Calculated properties

Q: What does ωB97X-D3(BJ) give for gaseous Ti(NHtBu)(OMe)3 (name: (tert-butylamido)trimethoxotitanium)?
A: The largest O–Ti–O bond angle is 112 °.